Within DFT-r2SCAN, Sr2Pd4CuP3 in P-4m2 is found to have a mean Bader basin volume (Sr) of 17.1 Å³, a mean Bader basin volume (Pd) of 18.8 Å³, a mean Bader basin volume (Cu) of 13.9 Å³ and a mean Bader basin volume (P) of 18.8 Å³. C24H22Cl2N4O6 in P-1 was studied in r²SCAN+rVV10, where its mean Bader basin volume (C) equals 9.1 Å³, its mean Bader basin volume (H) equals 5.5 Å³, its mean Bader basin volume (O) equals 14.9 Å³, its mean Bader basin volume (N) equals 13.0 Å³ and its mean Bader basin volume (Cl) equals 28.7 Å³. Within DFT-r2SCAN, Ba3GeO5 in P-43m is found to have a mean Bader basin volume (Ba) of 25.9 Å³, a mean Bader basin volume (Ge) of 8.5 Å³ and a mean Bader basin volume (O) of 17.4 Å³. Within r²SCAN+rVV10, NaTl2SbCl6 in P21/c is found to have a mean Bader basin volume (Na) of 8.9 Å³, a mean Bader basin volume (Tl) of 31.2 Å³, a mean Bader basin volume (Sb) of 18.1 Å³ and a mean Bader basin volume (Cl) of 31.9 Å³. Hf5O2N5 in C2/m was studied in DFT-r2SCAN, where its mean Bader basin volume (Hf) equals 10.4 Å³, its mean Bader basin volume (O) equals 11.7 Å³ and its mean Bader basin volume (N) equals 12.7 Å³. HfPtGa6 in R-3m was studied in DFT-r2SCAN, where its mean Bader basin volume (Hf) equals 15.8 Å³, its mean Bader basin volume (Pt) equals 24.2 Å³ and its mean Bader basin volume (Ga) equals 17.7 Å³. Sc3NiRh in P21/m was studied in DFT-r2SCAN, where its mean Bader basin volume (Sc) equals 12.4 Å³, its mean Bader basin volume (Ni) equals 21.0 Å³ and its mean Bader basin volume (Rh) equals 34.6 Å³. C10H8AuCl2N3O3 in C2/c was studied in r²SCAN+rVV10, where its mean Bader basin volume (Au) equals 18.6 Å³, its mean Bader basin volume (C) equals 9.9 Å³, its mean Bader basin volume (O) equals 15.7 Å³, its mean Bader basin volume (N) equals 9.1 Å³, its mean Bader basin volume (H) equals 5.3 Å³ and its mean Bader basin volume (Cl) equals 30.0 Å³. Hf2Ni3IrSi4 in P-4m2 was studied in DFT-r2SCAN, where its mean Bader basin volume (Hf) equals 13.4 Å³, its mean Bader basin volume (Ni) equals 13.7 Å³, its mean Bader basin volume (Ir) equals 21.1 Å³ and its mean Bader basin volume (Si) equals 12.1 Å³. Within r²SCAN+rVV10, Ca2ZnSb in Amm2 is found to have a mean Bader basin volume (Ca) of 15.8 Å³, a mean Bader basin volume (Zn) of 33.9 Å³ and a mean Bader basin volume (Sb) of 44.4 Å³. Within r²SCAN+rVV10, CmBr3·6H2O in P2/c is found to have a mean Bader basin volume (Cm) of 17.3 Å³, a mean Bader basin volume (O) of 17.5 Å³, a mean Bader basin volume (H) of 2.2 Å³ and a mean Bader basin volume (Br) of 39.8 Å³. ZnAlCr4S8 in F-43m was studied in DFT-r2SCAN, where its mean Bader basin volume (Zn) equals 13.4 Å³, its mean Bader basin volume (Al) equals 5.7 Å³, its mean Bader basin volume (Cr) equals 9.8 Å³ and its mean Bader basin volume (S) equals 24.1 Å³. SrNiPdO4 in Imma was studied in r²SCAN+U, where its mean Bader basin volume (Sr) equals 18.1 Å³, its mean Bader basin volume (Ni) equals 10.1 Å³, its mean Bader basin volume (Pd) equals 11.7 Å³ and its mean Bader basin volume (O) equals 12.8 Å³. SrMg9Ir2 in I41/amd was studied in DFT-r2SCAN, where its mean Bader basin volume (Sr) equals 22.9 Å³, its mean Bader basin volume (Mg) equals 11.8 Å³ and its mean Bader basin volume (Ir) equals 64.4 Å³. Within DFT-r2SCAN, TlPbVO5 in C2/c is found to have a mean Bader basin volume (Tl) of 16.0 Å³, a mean Bader basin volume (Pb) of 21.4 Å³, a mean Bader basin volume (V) of 7.6 Å³ and a mean Bader basin volume (O) of 15.0 Å³. lanthanum cobaltite (LaCoO3) in Pnma was studied in r²SCAN+U, where its mean Bader basin volume (La) equals 17.1 Å³ and its mean Bader basin volume (Co) equals 7.2 Å³. Within DFT-r2SCAN, Hf5Ge3N in P63/mcm is found to have a mean Bader basin volume (Hf) of 14.2 Å³, a mean Bader basin volume (Ge) of 22.5 Å³ and a mean Bader basin volume (N) of 11.9 Å³. Within DFT-r2SCAN, Ca3Ga3Ge3O14 in P321 is found to have a mean Bader basin volume (Ca) of 12.4 Å³, a mean Bader basin volume (Ga) of 7.9 Å³, a mean Bader basin volume (Ge) of 7.5 Å³ and a mean Bader basin volume (O) of 14.4 Å³. Y3Mg2TiS8 in R-3m was studied in DFT-r2SCAN, where its mean Bader basin volume (Y) equals 14.1 Å³, its mean Bader basin volume (Mg) equals 6.8 Å³, its mean Bader basin volume (Ti) equals 10.4 Å³ and its mean Bader basin volume (S) equals 32.8 Å³. PaRh3H in Pm-3m was studied in DFT-r2SCAN, where its mean Bader basin volume (Pa) equals 17.4 Å³, its mean Bader basin volume (Rh) equals 15.7 Å³ and its mean Bader basin volume (H) equals 2.9 Å³. Within DFT-r2SCAN, Pd3Cu2Zn in P-3m1 is found to have a mean Bader basin volume (Pd) of 15.9 Å³, a mean Bader basin volume (Cu) of 11.0 Å³ and a mean Bader basin volume (Zn) of 10.7 Å³. Within DFT-r2SCAN, Pd6SnB2 in C2/m is found to have a mean Bader basin volume (Pd) of 16.6 Å³, a mean Bader basin volume (Sn) of 17.7 Å³ and a mean Bader basin volume (B) of 6.5 Å³. Ca2ScZrO6 in P21/c was studied in DFT-r2SCAN, where its mean Bader basin volume (Ca) equals 11.8 Å³, its mean Bader basin volume (Sc) equals 8.3 Å³, its mean Bader basin volume (Zr) equals 9.9 Å³ and its mean Bader basin volume (O) equals 14.3 Å³. Within r²SCAN+U, KNaPu2Br8 in P2/m is found to have a mean Bader basin volume (K) of 21.8 Å³, a mean Bader basin volume (Na) of 10.3 Å³, a mean Bader basin volume (Pu) of 22.0 Å³ and a mean Bader basin volume (Br) of 44.0 Å³.